Computed values

ωB97M-V//ωB97X-D3(BJ) run on the gas-phase dissociation Ru(allyl)Br(CO)⁺ → Ru(allyl)Br + CO⁺ (remark: not checked against measurements) finished: reaction energy for dissociation at 0 K = 7.86 eV
r2SCAN+rVV10 run on (010) 180° domain wall in orthorhombic Pca21 ZrO2, with the tetragonal pattern reversed and the polar layers shifted by half a cell, strained across the polar axis by 0% along a and +1.5% along b (remark: not checked against measurements; the cell's two walls differ) finished: domain-wall energy = 309.7 mJ/m², barrier to translate the whole wall by one step with each O remaining in its original cation tetrahedron = 298.0 mJ/m², zero-barrier field for whole-wall motion (T = 0 K, oxygen remaining in its tetrahedral cation cage) = 29 MV/cm
ωB97M-V//ωB97X-D3(BJ) run on gas-phase dissociation WCp2H⁻ → WCp2⁻ + H (remark: not checked against measurements) finished: reaction energy for dissociation at 0 K = 3.14 eV
PBE0-D3(BJ) run on the gas-phase reaction RhCp(C2H4)2 → Rh(C2H4)2 + Cp (remark: not checked against measurements) finished: bond dissociation enthalpy, ΔH_298 = 330.2 kJ/mol, entropy of reaction, ΔS_rxn (T = 298 K, P = 1 bar) = 197 J/(mol K)
r2SCAN + T-matrix and Boltzmann transport run on bixbyite indium oxide [Ia-3], Fe_i, defect charge +3, spin moment 5 μ_B, concentration 1·10²⁰ cm⁻³, neglecting scattering by free electrons and holes (remark: this method missed its lab check on dopants that give free carriers; the defect's scattering is probably a little low; leaves out scattering by the defect's spin or reorientation) finished: mean phonon relaxation rate due to defect scattering at 0.5 THz = 0.77 ns⁻¹, mean phonon relaxation rate due to defect scattering at 1 THz = 47 ns⁻¹, mean phonon relaxation rate due to defect scattering at 1.5 THz = 210 ns⁻¹, mean phonon relaxation rate due to defect scattering at 2 THz = 92 ns⁻¹, mean phonon relaxation rate due to defect scattering at 3 THz = 160 ns⁻¹, mean phonon relaxation rate due to defect scattering at 4 THz = 150 ns⁻¹
HSE06 on r2SCAN+rVV10 geometries run on Si-doped antipolar orthorhombic ZrO2 (Pbca, 12.5% cation substitution, dopants filling neighboring cation planes one after another, planes normal to the polar-phase b axis), Zr28Si4O64 periodic cell, no epitaxial constraint, relaxed lattice (remark: not checked against measurements) finished: theoretical E_g (counting any defect levels) = 4.84 eV
r2SCAN-D4//PBE0-D3(BJ) run on gas-phase reaction As(NiPr2)3 → AsH(NiPr2)2 + iPrN=CMe2 (remark: not checked against measurements) finished: single-step barrier height in enthalpy at 298 K = 233.4 kJ/mol
DD-r2SCAN run on InGaZnO4 (IGZO) [P2/m], Va_Ga, chemically ordered cations, lowest-energy relaxed structure in each charge state (remark: not checked against measurements) finished: ΔV_rel (q = -3, E_F = E_V) = 4.8 Å^3, relaxation volume ΔV_rel of the -3 charge state, Fermi energy at the conduction band edge = -6.2 Å^3, biaxial strain coefficient of the formation energy ((001) plane, tensile strain positive) in charge state -3, Fermi energy at the valence-band maximum = -275 meV/%, slope of defect formation energy vs. tensile strain, uniaxial stress along [100], charge -3, Fermi level at the valence band edge = -41 meV/%